First-principles data

Formula	Symmetry	System	Functional	Result
double perovskite Ca₃TeO₆	-	-	r2SCAN	heat capacity per unit mass at 300 K 0.571 J g⁻¹ K⁻¹
rhombohedral tin sulfide SnS₂	R3̄m, no. 166	-	r²SCAN + spin-orbit coupling	undoped Seebeck coefficient at 900 K -447 uV/K
orthorhombic rubidium samarium copper sulfide RbSm₂CuS₄	Cmcm, no. 63	for T = 600 K	r2SCAN	κ_L along a 1.8 W/(m K); κ_ph ∥ b 1.0 W/(m K); c-axis phonon thermal conductivity k_ph 1.1 W/(m K)
LiPN2	I-42d	holes	r²SCAN + spin-orbit coupling	Seebeck coefficient at 600 K and a carrier concentration of 1e+18 cm⁻³ 764 uV/K; Seebeck coefficient at 600 K and a carrier concentration of 1e+19 cm⁻³ 565 uV/K; Seebeck coefficient at 600 K and a carrier concentration of 1e+20 cm⁻³ 369 uV/K; Seebeck coefficient at 600 K and a carrier concentration of 1e+21 cm⁻³ 189 uV/K
monoclinic barium terbium silver sulfide BaTbAgS₃	C2/m, no. 12	-	r²SCAN+rVV10 and r²SCAN	strongest IR peak position 176 cm⁻¹; I_IR of the strongest band 529 km/mol; total IR intensity 2361 km/mol; maximum polar-mode LO frequency ω_LO 303 cm⁻¹
W2MoS6	P3m1	-	r²SCAN+rVV10	calculated SOC-corrected minimum direct gap 1.37 eV
orthorhombic barium lanthanum copper sulfide BaLaCuS₃	Pnma, no. 62	for T = 300 K	r2SCAN	κ_L 1.9 W/(m K); k_L (no isotope scattering) 1.9 W/(m K); phonon thermal conductivity κ_ph in grains of size 100 nm 1.4 W/(m K); thermal diffusivity of the lattice 1.2 mm²/s; C_V 1.64 MJ/(m³ K); heat-capacity-weighted relative anharmonic linewidth (% of phonon frequency) 3.7
tetragonal Ag₂MgGeO₄	I4̄, no. 82	-	r2SCAN	electronic dielectric constant 4.13; ionic contribution to the dielectric constant 5.59; optical refractive index 2.03; n_max − n_min 0.048; below-bandgap Fresnel reflectance 0.116; α_e 13.4 Å³ per formula unit